DFT results

ZrTiO4 (P2/c), (001) surface, 10.2 Å film / PBE / ionisation energy: 6.2 eV
MnCoB4 (Pmm2), (110) surface, 4.7 Å film / LDA (remark: doubtful: it includes the strain energy of another functional's geometry) / surface energy: 2.8 J/m^2
YScGaN3 (P3m1), neutral N interstitial, under -3% of biaxial strain in the (0001) plane, 24-atom cell / WC / computed gap between the highest occupied and lowest unoccupied levels: 0.000 eV
ordered CdS₀.₆Se₀.₄ (Cm), neutral vacancy on the selenium sublattice (site 2 of 2), supercell of 30 atoms / PBE+D3 / computed widest band gap in the vicinity of the Fermi level: 0.921 eV / computed gap between the highest occupied and lowest unoccupied levels: 0.921 eV
scheelite-type BaWO4 (I41/a), (001) surface, 9.7 Å film / PET-MAD-S 1.6 (machine-learned potential) / surface energy: 0.5 J/m^2
InGa3TeSe3 (P1) / HSE06 / computed widest band gap in the vicinity of the Fermi level: 1.185 eV / computed gap between the highest occupied and lowest unoccupied levels: 1.185 eV
BaAg₂SnSe₄(001) surface (I222), film thickness 4.3 Å / PBEsol (remark: doubtful: it includes the strain energy of another functional's geometry) / surface energy: 0.3 J/m^2
orthorhombic ZnGeN2 (Pna21), (010) surface, 9.6 Å film / PBEsol / surface energy: 1.8 J/m^2
HfWO₄ (P2₁) / PET-MAD-S 1.6 (machine-learned potential) / bulk modulus K: 202 GPa
Mg₂InAl₃O₈ (Cm), neutral vacancy on the oxygen sublattice (site 7 of 8), supercell size: 56 atoms, reference: pure elements / PBE / formation energy E_f: 6.1 eV
alpha-Pt₂Si(100) surface, film thickness 3.9 Å / LDA / computed energy gap: 0.0 eV
Ta5NbN6 (P-62m), (10-10) surface, 13.5 Å film / LDA / density of states within about 0.2 eV of the Fermi energy: 0.398 states/eV per atom
Al₃GaN₃As (Amm2) / HSE06 / computed energy gap: 0.0 eV
HfTaNbC3 (Imm2), neutral Hf-on-Ta antisite, 30-atom cell, from the pure elements / r2SCAN / formation energy E_f: -0.9 eV
CrTaO₄(100) surface (Pmn2₁), film thickness 7.6 Å / WC / E_vac − E_CBM: 5.0 eV
Ta₃Ge₅Si (C2) / PBE / shortest interatomic distance d_min: 2.625 Å